formula	space group	case	theory	remark	result
AlCl3F(a) → AlCl2F(a) + Cl(a) on RuAl(110)-Al/Ru	-	-	r²SCAN+rVV10//rev-vdW-DF2	the same calculation in rev-vdW-DF2 missed its lab check; the slab's lower magnetic state isn't used	activation energy from the adsorbed reactant 0.14 eV
amorphous InZnO_x (In/Zn = 1/3)	-	O atom (neighbours Zn at 2.02 Å (which has 4 O), Zn at 2.03 Å (4 O), In at 2.20 Å (5 O), In at 2.24 Å (6 O)), melt-quench model no. 6, without defects	HSE06 ΔSCF on r²SCAN geometries	not checked against measurements; a learned potential made the glass	O 1s chemical shift in binding energy, referenced to the average of all O sites in the defect-free film -0.15 eV
C_O with added H near the a-Al2O3/a-InGaZnO4 interface	-	in the amorphous InGaZnO4, 2.8 Å away from interface 1	r2SCAN	one site in one model; one charge is only metastable; the glass itself may hold the carrier; the passivant doesn't stay bonded at the defect; includes a wider rearrangement of the stack; an unsure charge correction; its depth differs with its charge; the same calculation in HSE06 missed its lab check	+7/+5 CTL referenced to the VBM of amorphous InGaZnO4 1.93 eV; +7/+3 CTL referenced to the VBM of amorphous InGaZnO4 1.76 eV; +5/+4 CTL referenced to the VBM of amorphous InGaZnO4 2.19 eV
amorphous In-Ga-Zn oxide (In:Ga:Zn = 1:3:2)	-	metal with the most spin at an O vacancy holding one H (charge 0; with one electron trapped on metals)	r2SCAN	not checked against measurements; a learned potential made the glass; this method's Ga and In couplings were 30 to 70% too small in two measured radicals; the isotropic part lacks core polarization; such forms are almost never the stable ones; some sites may ionize in a larger cell; some sites have a separate and much higher structure than the next lower charge's	isotropic ⁶⁹Ga hyperfine coupling, mean over 17 sites where that is Ga 2155 MHz; min. A_iso(⁶⁹Ga) of 17 sites where that is Ga 604 MHz; highest isotropic ⁶⁹Ga hyperfine coupling constant among 17 sites where that is Ga 3920 MHz; 1σ scatter of the ⁶⁹Ga Fermi contact term A_iso across 17 sites where that is Ga 932 MHz
H-terminated 4H-SiC(000-1) (one H per surface C atom)	-	etch step H2O2(g) → H2O (near the surface, with no covalent bond to it) + O (on the site's neighbour Si and a further C), with the surface's Si-C parted (the first reaction of H2O2 near the C-Si back bond of (*Si)3CH), 0.98 nm² surface cell	r²SCAN+rVV10	not checked against measurements; on the hexagonally stacked one of this polytype's two terraces	reactant adsorption energy (negative if bound) -0.25 eV; reaction energy from separated reactants to product -2.22 eV
α-cristobalite SiO2(101) with a single-silanol density of 4.9 nm⁻²	-	band of the O-H stretch of weakly hydrogen-bonded OH bonded to Si (the higher in wavenumber of 2 such; one mode per cell) at the reacting site after the step O-Hf(C5H5)(OH)2* + H2O → O-Hf(OH)3* + CpH (earlier: HfCp(NMe2)3 binds at O-H and loses NMe2 as HNMe2, then H2O replaces the grafted group's NMe2 with OH, releasing HNMe2 (twice)), cell area 1.6 nm²	r²SCAN+rVV10	such values missed their lab check in r2SCAN+rVV10; the product may have lower forms	harmonic frequency 3756 1/cm; ν̃_harm with H replaced by ²H 2736 1/cm
H-decorated As vacancy near the Al2O3 interface on the Ga-terminated GaAs(001) surface	-	1.7 Å into the GaAs from interface 1, its upper cation-terminated (001) face against Al2O3	r2SCAN	one site in one model; includes a wider rearrangement of the stack; not checked against measurements	Eb(H) at constant q = -1 (vs. free H atom, Eb > 0 means bound) 1.94 eV
ceria (CeO2)	Fm-3m	interstitial Ni, in the growth that favours it most, with chemical potentials relative to the elements of 0 eV for Ni	r²SCAN with HSE06 band edges	a lower state may be missing; an unsure finite-size correction; not checked against measurements	defect formation energy at the valence band maximum (q = +6) -5.55 eV; defect formation energy at the valence band maximum (q = +5) -4.74 eV
NaCl-type ZnO with 4.17% Na and 4.17% Ga substitution on the cation sublattice	-	fully relaxed, single Zn44Na2Ga2O48 SQS	LDA	not checked against measurements	a-axis lattice parameter 4.219 Å
an N dangling bond (backed by two Si and one Ga) with O in place of the N near the interface of Si3N4 on the polar faces of Al0.25Ga0.75N	-	1.4 Å into the amorphous Si3N4 from interface 1, the metal face, (0001), of Al0.25Ga0.75N against Si3N4	TASK	one site in one model; one charge is only metastable; the glass itself may hold the carrier; the defect moves or rebonds away from this site; the carrier is trapped on other atoms nearby; the same calculation in HSE06 missed its lab check	thermodynamic charge transition level ε(+1/0) referenced to the Al0.25Ga0.75N valence band maximum 0.55 eV
a-In–Ga–Zn–O with cation ratio In:Ga:Zn = 3:1:1	-	O atom (bonded to 3 In and 1 Zn; 3.24 Å from the defect) at interstitial H (charge -1; as a hydroxyl; nearest metals Zn at 2.5 Å, Ga at 2.7 Å, In at 2.7 Å, Zn at 2.7 Å and In at 2.9 Å)	r2SCAN	such values missed their lab check; a learned potential made the glass; it may ionize in a larger cell; metals trap two of the electrons, and in HSE06 such forms are almost never as stable as charge +1	NQCC C_Q for ¹⁷O -3.49 MHz; asymmetry parameter of the nuclear quadrupole interaction 0.44
AbC AbC-stacked parallel bilayer of CdI2-structured ZnBr2 on HfSe2	-	site order bottom to top, uppercase = anion, coherently strained layers	rev-vdW-DF2 with spin-orbit coupling	not checked against measurements	computed bandgap energy 0.32 eV
(0001)-oriented α-Al2O3 with its surface hydroxylated to 15.3 bridging OH per nm²	-	surface O atom (bonded to 2 Al, and to Zr of the adsorbate; level with the adsorbate-free surface's top heavy atom; one of 3 alike) beside the adsorbed product of the step O-H* + (O)2ZrCl2* → (O)3ZrCl* + HCl (earlier: ZrCl4 binds at O-H and loses Cl as HCl, then the grafted group loses Cl as HCl to another O-H), coverage = 0.73/nm2	r²SCAN ΔSCF on r²SCAN+rVV10 geometries	its lab check passed, but had no case like this; the product may have lower forms	O 1s BE (vs. E_vac of the adsorbate-free surface, one-point calibration to experiment) 534.27 eV; ΔEB(O 1s) relative to the substrate line 0.03 eV; O 1s XPS shift due to initial-state effects, measured from the substrate's own peak 0.19 eV; core-hole screening contribution to the O 1s BE shift relative to the substrate signal -0.16 eV
Ti	No. 194	Ni substituting for Ti at the I2 intrinsic stacking fault on (0001)	r2SCAN	this method probably overstates the magnetism	nearest-neighbour distance of Ni at the site closest to the fault plane 2.813 Å; shortest interatomic distance to Ni at a site far from the fault 2.777 Å; defect relaxation volume away from the fault, in the bulk-like region -8.6 Å3
amorphous GaZnO_x (Ga/Zn = 2/1)	-	Zn atom (bonded to 4 O; 3.73 Å from the defect) at interstitial H (charge -1; as H on metal; nearest metals Zn at 1.7 Å, Ga at 1.7 Å, Ga at 2.8 Å, Ga at 3.0 Å and Ga at 3.4 Å)	HSE06 on r²SCAN geometries	such values missed their lab check; a learned potential made the glass; usually not the lowest form at this charge	⁶⁷Zn quadrupolar coupling constant C_Q 15.8 MHz
IrSi	No. 62	vacancy-mediated migration of Pd, substitutional on the Si site, paired with a Si vacancy, b < a < c setting, chemical potentials limited by the elemental phases or spontaneous vacancy formation, competing compounds neglected	PBEsol on r²SCAN geometries	the same calculation in r2SCAN missed its lab check; an upper bound; diffusion in real samples may be far faster	activation energy of diffusion with equilibrium vacancies, Ir-rich 2.60 eV; activation energy of diffusion with equilibrium vacancies, Si-rich 4.05 eV
α-In2Se3-type monolayer of Ga2Se2Te (Se-Ga-Se-Ga-Te from the bottom)	-	the polar form is the one with its fourfold metal below, lowest form kept from a search in a 2×2 cell, on the polar form's lattice, space group Cm	r²SCAN+rVV10	not checked against measurements; only roughly relaxed, and may have returned to the polar or another known form	absolute potential difference between the vacua on its two sides 0.65 V; thickness between the outermost atomic planes 8.62 Å
Ni2Al3	No. 164	vacancy-mediated migration of Cd, substituting for Al, as a complex with a vacant Al site	optB86b-vdW on r²SCAN geometries	the same calculation in r2SCAN missed its lab check; an upper bound	activation energy for diffusion with a frozen-in vacancy concentration 0.59 eV
m-Hf0.5Zr0.5O2 (001) slab in vacuum (P21/c, 6 cation layers)	-	Hf and Zr alternating by plane, 2×1 in-plane cell, bare surfaces, substitutional Sc on Hf (2) and O vacancies (1) per 53 Å² cell, dopants in the middle of the film	LDA on r²SCAN+rVV10 geometries	not checked against measurements	energy of solution of Sc from cubic bixbyite Sc2O3, releasing monoclinic HfO2 0.613 eV per Sc
the transition state of the gas-phase ligand exchange RuH2Cl2 + SiH4 → RuH3Cl + SiH3Cl	-	singlet path, step 2 of 2	ωB97X-D3(BJ)	-	length of the Ru–Cl bond that is cleaved in the reaction 2.41 Å; Mayer bond index of the Ru-Cl bond that the reaction cleaves 0.74; length of the Si–H bond that is cleaved in the reaction 2.04 Å; Mayer bond index of the Si-H bond that the reaction cleaves 0.13; separation of the ruthenium and hydrogen atoms between which the reaction forms a bond 1.56 Å; bond order (Mayer) of the Ru–H bond formed on going from reactants to products 0.81
the aqueous cleavage of the Si-O bond of SiF3-OSi(OH)3 (a cluster model of SiO2) by OH⁻	-	2 further explicit waters, etchant at 1 mol/L, associative path	PBE0-D3(BJ)/SMD//B3LYP-D4	this method missed its lab check	overall free-energy barrier ΔG‡ (25 °C, largest climb from the reactants or any earlier minimum) 73.7 kJ mol⁻¹; per-bond log10 TST rate (rate in s⁻¹) for 1 M etchant at T = 25 °C -0.1
MoP	P-6m2	Hf migration by the vacancy mechanism, on Mo's site, paired with a vacancy of Mo, rich limits set by the pure elements or spontaneous vacancies, ignoring other compounds	r2SCAN	this method missed its lab check; a structure wasn't relaxed in its final electronic state; a saddle isn't fully relaxed; diffusion in real samples may be far faster	activation energy of diffusion with equilibrium vacancies, Mo-rich 6.28 eV; activation energy of diffusion with equilibrium vacancies, P-rich 4.87 eV
surface reaction CH2CH2CO* + O* ⟶ CHCH2CO* + OH* on the Ir(100) slab	-	-	harmonic transition-state theory on RPBE//rev-vdW-DF2	-	log₁₀(k1/s⁻¹), forward step, per site with θ = 1 for each adsorbed reactant, T = 200 °C 2.1; log₁₀(k1/s⁻¹), forward step, per site with θ = 1 for each adsorbed reactant, T = 300 °C 3.9; log₁₀(k1/s⁻¹), forward step, per site with θ = 1 for each adsorbed reactant, T = 400 °C 5.2; log10(k_rev/s⁻¹) at 300 °C, per site at unit coverages 0.5
the reaction ZrCl4* → ZrCl3* + Cl* on Al-terminated D023-ZrAl3(110)	-	-	optB88-vdW//rev-vdW-DF2	this method puts whole depositions too far uphill	ΔrE for separately adsorbed species 0.49 eV
pristine (10-10) surface of wurtzite ZnO	-	ordered monolayer of the thiol C11H22S (R-SH → RS* + H*, R = undec-10-enyl, H* on a surface anion), packing density 3.98 molecules/nm², 2 per supercell	rev-vdW-DF2	this kind of calculation missed its lab check	height of the monolayer's topmost atom above that of the uncoated surface, excluding hydrogen atoms 11.8 Å
non-crystalline HfO2 carrying 6.7 OH per nm² of surface	-	Cl atom (bonded to Si; one of 3 alike) of intact adsorbed Si2Cl6, coverage = 0.84/nm2	PBEsol ΔSCF on r²SCAN+rVV10 geometries	not checked against measurements; one small patch, and a learned potential made the glass; at best metastable, as a reacted form is lower	ΔBE(Cl 2p3/2) vs. Cl bonded to Si in Si2Cl6(g) -2.59 eV
cubic Y2O3	No. 206	Cu_Y, at the Y site with 6 O neighbors (average distance 2.28 Å), spin moment 1 μB in the +1 charge state and 2 μB in the 0 charge state, with the +1 charge state in a metastable structure	HSE06	may be a broken-symmetry spin state; such values missed their lab check	PL FWHM (0 K, electron capture, initial charge +1) 0.57 eV
ordered Mg0.25Zn0.75Se	No. 215	Sc_Zn, ordered alloy, under the most favorable growth conditions for the defect, Δμ_Sc = -2.4 eV and Δμ_Zn = 0 eV relative to the elemental phases	r²SCAN with HSE06 band edges + a polaron self-interaction correction	not checked against measurements	defect formation energy at the valence band maximum (q = 0) 1.49 eV
Ni3Si	Pm-3m	I trapped at a vacancy of Ni	r2SCAN	not checked against measurements; the lowest interstitial has a host atom off its site, which may take a high barrier to reach; the whole cell distorts with the interstitial, so it may depend much on the cell's size; the small cell strains the interstitial, raising its energy	common logarithm of the vacancy content per matrix atom that puts half of the I in I–vacancy complexes at 100 °C -58.8; common logarithm of the vacancy content per matrix atom that puts half of the I in I–vacancy complexes at 400 °C -32.2; common logarithm of the vacancy content per matrix atom that puts half of the I in I–vacancy complexes at 800 °C -19.9
reaction Ni(iPr-amd)2* → Ni(CH3CH(CH2)NC(CH3)NCH(CH3)CH3)(iPr-amd)* + H* on Al/Ni-terminated NiAl(110) precovered with 12.2 Al per nm²	-	1.64 nm² cell, iPr-amd: N,N'-diisopropylacetamidinate	harmonic transition-state theory on optB88-vdW//rev-vdW-DF2	the same calculation in rev-vdW-DF2 missed its lab check on clean surfaces' barriers; the surface itself rearranges; may be too fast, as any rise to the separated fragments isn't counted	log10 of the forward rate coefficient in s⁻¹ at 200 °C 0.5; log10 of the forward rate coefficient in s⁻¹ at 300 °C 2.7; log10 of the forward rate coefficient in s⁻¹ at 400 °C 4.2; base-10 logarithm of the reactive sticking coefficient at 300 °C 0.0
amorphous InGaZnO4 with a low mass density of 4.75 g cm⁻³	-	In atom (with a share of the trapped electrons; neighbours O at 2.11, 2.13 and 2.13 Å; nearest metal Ga at 2.63 Å; 1.46 Å from the defect) at an O vacancy (charge 0; the missing O was bonded to 2 In and 1 Ga; nearest metals In at 1.5 Å, Ga at 1.7 Å, Zn at 2.5 Å, In at 2.7 Å and Ga at 3.0 Å)	LAK on r²SCAN geometries	such values missed their lab check, which had only other elements; a learned potential made the glass; includes a lasting rearrangement of the glass	indium-115 quadrupolar coupling C_Q -271 MHz; asymmetry parameter of the nuclear quadrupole interaction 0.74
acid hydrolysis of the Si–N bond in the silicon nitride cluster model Si(NH2)3-NH2 by H3O⁺ in aqueous solution	-	microsolvated by 4 extra waters, 1 mol/L etchant, associative route	LC-ωPBE-D3(BJ)/SMD//B3LYP-D4	this method missed its lab check; ωB97M-V's Si-N barriers are far below those from measured etch rates	overall free-energy barrier ΔG‡ (25 °C, largest climb from the reactants or any earlier minimum) 41.3 kJ mol⁻¹; per-bond log10 TST rate (rate in s⁻¹) for 1 M etchant at T = 25 °C 5.6